Calculated properties

Crystal & System & Theory & Remark & Result \\
\hline
CO on O/Ir(211) at an O precoverage of 3.7 atoms/nm² & in-plane cell area 1.09 nm² & rev-vdW-DF2 & - & net charge of the adsorbed species by Bader analysis -0.07 e; ΔΦ (after minus before adsorption) 0.02 eV; highest harmonic wavenumber of the adsorbate 2024 cm^-1 \\
CF₃COOH adsorption on OH- and H-covered Si(100)-2×1, one OH and one H per dimer, all OH on the same side of the row & intact molecule, surface coverage 0.85 nm^-2 & r²SCAN+rVV10 & at best metastable, as a reacted form is lower in r2SCAN+rVV10 & net charge of the adsorbed species by Bader partitioning -0.06 e; adsorption-induced vacuum level shift 0.32 eV \\
Hf(OtBu)4 adsorbed on bare Ru(0001) & coverage 0.63 per nm², intact & r²SCAN+rVV10 & - & net charge of the adsorbed species by Bader partitioning -0.25 e; change in surface work function due to the adsorbate -1.66 eV \\
AlH(CH₃)₂F adsorbed on Al-terminated RuAl(100) precovered with 13.0 F per nm² & in-plane cell area 1.07 nm² & rev-vdW-DF2 & the surface itself rearranges; the layer rearranges into a higher form than its reference, and a lower one may exist & net charge of the adsorbed species by Bader analysis -0.81 e; ΔΦ (after minus before adsorption) -0.95 eV; highest harmonic wavenumber of the adsorbate 3026 cm^-1 \\
trimethyl(pyrrolidino)silane adsorbed on bare TiN(100) & intact molecule, surface coverage 0.86 nm^-2 & r²SCAN+rVV10 & - & net charge of the adsorbed species by Bader partitioning -0.08 e; change in surface work function due to the adsorbate -0.74 eV \\
MoCp2 adsorbed on Si-terminated Mo3Si(110) & - & rev-vdW-DF2 & - & net charge of the adsorbed species by Bader analysis -0.47 e; work-function difference between the surface with and without the adsorbate, one adsorbate per 2.03 nm² -0.70 eV; highest harmonic wavenumber of the adsorbate 3149 cm^-1 \\
Rh(cyclo[C(CHCH₃)CHCHCHCH])(ads) on rhodium (211) & - & rev-vdW-DF2 & - & net charge of the adsorbed species by Bader analysis -0.11 e; work-function difference between the surface with and without the adsorbate, one adsorbate per 1.07 nm² -0.92 eV; highest harmonic wavenumber of the adsorbate 3108 cm^-1 \\
HCHO/NiAl(110) adsorption system with a bare substrate & intact molecule, surface coverage 1.08 nm^-2 & r²SCAN+rVV10 & - & net charge of the adsorbed species by Bader partitioning -1.16 e; change in surface work function due to the adsorbate -0.26 eV \\
Mo((CH3)3CN)2 adsorbed on Mo(321) & - & rev-vdW-DF2 & - & net charge of the adsorbed species by Bader analysis -1.33 e; work-function difference between the surface with and without the adsorbate, one adsorbate per 1.67 nm² -0.79 eV; highest harmonic wavenumber of the adsorbate 3018 cm^-1 \\
SiH(NMe2)3 adsorbed on β-Si3N4(0001) with 6.0 F and 6.0 NH per nm² & coverage 0.67 per nm², intact & r²SCAN+rVV10 & - & net charge of the adsorbed species by Bader partitioning 0.06 e; adsorption-induced vacuum level shift -0.22 eV \\
cyclo-CH(Si)CHCHCHCH adsorbed on the Co/Si-terminated CoSi₂(110) surface & - & rev-vdW-DF2 & - & net charge of the adsorbed species by Bader analysis 0.17 e; work-function difference between the surface with and without the adsorbate, one adsorbate per 1.21 nm² -0.55 eV; highest harmonic wavenumber of the adsorbate 3141 cm^-1 \\
SiH2Cl2 adsorbed on fluorinated wurtzite ZnO(10-10), with 11.9 F per nm² & coverage 0.75 per nm², intact & r²SCAN+rVV10 & the surface is metastable, as it has a lower form; at best metastable, as a reacted form is lower in r2SCAN+rVV10 & net charge of the adsorbed species by Bader partitioning 0.05 e; adsorption-induced vacuum level shift -0.53 eV \\
HfCp2Cl2 adsorbed on amorphous HfO2 with 6.7 OH per nm² & intact molecule, surface coverage 0.84 nm^-2 & r²SCAN+rVV10 & one small patch, and a learned potential made the glass & net charge of the adsorbed species by Bader partitioning 0.00 e; adsorption-induced vacuum level shift -0.44 eV \\
Ta((CH3)3CN) adsorbed on N-terminated ε-TaN(10-11) & - & rev-vdW-DF2 & - & net charge of the adsorbed species by Bader analysis -0.23 e; work-function difference between the surface with and without the adsorbate, one adsorbate per 1.12 nm² -0.95 eV; highest harmonic wavenumber of the adsorbate 3031 cm^-1 \\
HCO adsorbate on W(110) & - & rev-vdW-DF2 & - & net charge of the adsorbed species by Bader analysis -1.27 e; work-function difference between the surface with and without the adsorbate, one adsorbate per 1.14 nm² -0.09 eV; highest harmonic wavenumber of the adsorbate 2967 cm^-1 \\
phenol adsorbed on a free monolayer of MoS2 & coverage 0.72 per nm², intact & r²SCAN+rVV10 & - & net charge of the adsorbed species by Bader partitioning 0.04 e; adsorption-induced vacuum level shift -0.11 eV \\
Ni(Me-amd) adsorbed on Ni/Si-terminated NiSi(111) & Me-amd: N,N'-dimethylacetamidinate & rev-vdW-DF2 & - & net charge of the adsorbed species by Bader analysis -0.80 e; work-function difference between the surface with and without the adsorbate, one adsorbate per 1.16 nm² -1.21 eV; highest harmonic wavenumber of the adsorbate 3072 cm^-1 \\
OH adsorbate on a bare α-Al₂O₃(0001) slab & intact molecule, surface coverage 0.73 nm^-2 & r²SCAN+rVV10 & - & net charge of the adsorbed species by Bader partitioning -0.73 e; adsorption-induced vacuum level shift 0.24 eV; absolute Hirshfeld spin moment of the adsorbate 0.16 μB \\
Al(CH3CH(CH2)CH3)3 adsorbed on Al-terminated θ-CuAl2(001) precovered with 1.6 acac per nm² & 1.83 nm² cell, acac: acetylacetonate & rev-vdW-DF2 & - & net charge of the adsorbed species by Bader analysis -0.43 e; ΔΦ (after minus before adsorption) 0.02 eV; highest harmonic wavenumber of the adsorbate 3014 cm^-1 \\
Ti(OiPr)4 adsorbed on bare β-Ga2O3(010) & intact molecule, surface coverage 0.49 nm^-2 & r²SCAN+rVV10 & the surface is metastable, as it has a lower form & net charge of the adsorbed species by Bader partitioning 0.06 e; adsorption-induced vacuum level shift -1.10 eV \\
hydroxylated bixbyite Y₂O₃(111) (3.1 bridging OH per nm²) with adsorbed NF₃ & intact molecule, surface coverage 0.52 nm^-2 & r²SCAN+rVV10 & at best metastable, as a reacted form is lower in r2SCAN+rVV10 & net charge of the adsorbed species by Bader partitioning -0.04 e; adsorption-induced vacuum level shift -0.06 eV \\
NH3 adsorbed on zinc-blende ZnS(110), with one H2S for each top Zn, a third of them split into SH and H & intact molecule, surface coverage 0.82 nm^-2 & r²SCAN+rVV10 & the surface is metastable, as it has a lower form; at best metastable, as a reacted form is lower in r2SCAN+rVV10 & net charge of the adsorbed species by Bader partitioning 0.08 e; adsorption-induced vacuum level shift -0.39 eV \\
OH adsorbed on GaN(0001), with OH on three in four of the top Ga atoms and H2O on the rest & intact molecule, surface coverage 0.95 nm^-2 & r²SCAN+rVV10 & a self-trapped state could be lower; the gap nearly closes, so it's sensitive to the cell and method; the slab has an unscreened polarization field; the surface is metastable, as it has a lower form; at best metastable, as a reacted form is lower in r2SCAN+rVV10; a bond of the surface opens & net charge of the adsorbed species by Bader partitioning -0.68 e; adsorption-induced vacuum level shift 0.15 eV; absolute Hirshfeld spin moment of the adsorbate 0.01 μB \\
PF2 adsorbed on Ni-terminated δ-Ni2Si(100) (axes b < a < c) & - & rev-vdW-DF2 & - & net charge of the adsorbed species by Bader analysis -0.14 e; work-function difference between the surface with and without the adsorbate, one adsorbate per 1.05 nm² 0.51 eV; highest harmonic wavenumber of the adsorbate 768 cm^-1 \\